Simulation summary

amorphous InGaZnO₄, Zn atom (neighbours O at 1.91, 1.97, 2.07 and 2.11 Å; nearest metal Ga at 2.85 Å; 5.99 Å from the defect) at an O vacancy (charge +1; the missing O was bonded to 2 Ga and 1 Zn; nearest metals Ga at 1.1 Å, Zn at 2.1 Å, Ga at 2.8 Å, Ga at 3.0 Å and Ga at 3.2 Å) by HSE06 on r2SCAN geometries (remark: a learned potential made the glass; this form is never the stable one in HSE06) => net s spin on the atom (in its PAW sphere) -0.001 electrons, net p spin on the atom (in its PAW sphere) 0.003 electrons, net d spin on the atom (in its PAW sphere) 0.012 electrons
amorphous In-Ga-Zn oxide (In:Ga:Zn = 10:1:1), In atom (neighbours O at 2.19, 2.20, 2.21, 2.22, 2.24 and 2.33 Å; nearest metal Zn at 3.02 Å; 4.65 Å from the defect) at an O vacancy (charge +1; the missing O was bonded to 3 In and 1 Zn; nearest metals In at 2.2 Å, In at 2.2 Å, Zn at 2.7 Å, In at 2.8 Å and Zn at 3.7 Å) by HSE06 on r2SCAN geometries (remark: a learned potential made the glass; this form is never the stable one in HSE06) => net s spin on the atom (in its PAW sphere) 0.005 electrons, net p spin on the atom (in its PAW sphere) 0.004 electrons, net d spin on the atom (in its PAW sphere) 0.002 electrons
amorphous Ga-Zn mixed oxide with a molar Ga-to-Zn ratio of 1:5, Zn atom (neighbours O at 1.83, 1.91 and 2.09 Å; nearest metal Ga at 2.79 Å; 1.91 Å from the defect) at an O vacancy (charge +1; the missing O was bonded to 1 Ga and 3 Zn; nearest metals Ga at 1.7 Å, Zn at 1.9 Å, Zn at 2.5 Å, Zn at 2.7 Å and Ga at 3.2 Å) by HSE06 on r2SCAN geometries (remark: a learned potential made the glass; this form is never the stable one in HSE06) => net s spin on the atom (in its PAW sphere) 0.009 electrons, net p spin on the atom (in its PAW sphere) 0.027 electrons, net d spin on the atom (in its PAW sphere) 0.019 electrons
In-Ga-Zn oxide (amorphous, 2:3:1 metal atomic ratio), O atom (neighbours Ga at 1.90 Å (which has 5 O), Ga at 1.94 Å (5 O), Ga at 1.98 Å (5 O), Zn at 2.15 Å (5 O); 2.46 Å from the defect) at interstitial H (charge 0; as H on metal; nearest metals Zn at 1.8 Å, Ga at 2.6 Å, Ga at 2.7 Å, Ga at 2.9 Å and Zn at 3.1 Å) by r²SCAN (remark: a learned potential made the glass; this form is never the stable one in HSE06) => net s spin on the atom (in its PAW sphere) 0.005 electrons, net p spin on the atom (in its PAW sphere) 0.073 electrons